First-principles data

* α-cristobalite SiO2(101) surface with 4.9 single silanol groups per nm², loss peak (mostly the O-H stretch of weakly hydrogen-bonded OH bonded to Si) in the infrared difference spectrum (after less before, reacting groups only, field normal to the surface, 20 cm-1 line width) of the step Hf-O-H* + AlMe3 → Hf-O-AlMe2* + CH4 (earlier: HfCl4 binds at O-H and loses Cl as HCl, then H2O replaces the grafted group's Cl with OH, releasing HCl (three times)), in-plane cell area of 1.6 nm²: r²SCAN+rVV10 (remark: not checked against measurements; the product may have lower forms) IR intensity loss per cell (equivalent single line of the same peak height) 11 km/mol
* OH-terminated amorphous InGaZnO4 (6.9 OH nm⁻²), loss peak (mostly the rock of CH3 bonded to C) in the infrared difference spectrum (after less before, reacting groups only, field normal to the surface, 20 cm-1 line width) of the step O-AlMe(OiPr)* + H2O → O-Al(OH)(OiPr)* + CH4 (earlier: AlMe2(OiPr) monomer binds at O-H and loses Me as CH4), in-plane cell area of 1.2 nm²: r²SCAN+rVV10 (remark: not checked against measurements; one small patch, and a learned potential made the glass; the product may have lower forms) IR intensity loss per cell (equivalent single line of the same peak height) 2.9 km/mol
* β-Si3N4(0001) with NH2 and NH coverages of 6.0 and 6.0 nm⁻², loss peak (mostly the antisymmetric N-C stretch of CH3 bonded to N) in the infrared difference spectrum (after less before, reacting groups only, field normal to the surface, 20 cm-1 line width) of the step N-Hf(NH2)(NMe2)2* + NH3 → N-Hf(NH2)2(NMe2)* + HNMe2 (earlier: Hf(NMe2)4 binds at N-H and loses NMe2 as HNMe2, then NH3 replaces the grafted group's NMe2 with NH2, releasing HNMe2), in-plane cell area of 1.5 nm²: r²SCAN+rVV10 (remark: not checked against measurements; the product may have lower forms) IR intensity loss per cell (equivalent single line of the same peak height) 9.2 km/mol
* bare Ir(111), loss peak (mostly the C-H stretch of CH3 bonded to N; the highest in wavenumber of 3 such) in the infrared difference spectrum (after less before, reacting groups only, field normal to the surface, 20 cm-1 line width) of the step NMe2* + H* → HNMe2 (earlier: HNMe2 dissociates at a bond to H), 1.0 nm² cell: r²SCAN+rVV10 (remark: not checked against measurements; the product may have lower forms) IR intensity loss per cell (equivalent single line of the same peak height) 36 km/mol